{"compound": "ScZrSnC", "space_group": "P6_3mc", "method": "MACE-MPA-0 (machine-learned potential)", "compression modulus [GPa]": 120}
{"compound": "BaSrAuAs", "space_group": "F-43m", "method": "MACE-MPA-0 (machine-learned potential)", "compression modulus [GPa]": 32}